[DFT (PBEsol)] SnSi5C6 (P3m1): ΘD (elastic) = 907.6 K, directionally averaged hole effective mass (harmonic mean) = 0.610 m_e
[EAM (force field)] Ti4CoNi7 (P2/m): ΘD (elastic) = 436.9 K
[DFT (PBEsol)] NbRu7 (Fmm2): ΘD (elastic) = 535.3 K
[DFT (PBEsol)] Cd2Mg2S3Se (R3m): ΘD (elastic) = 243.9 K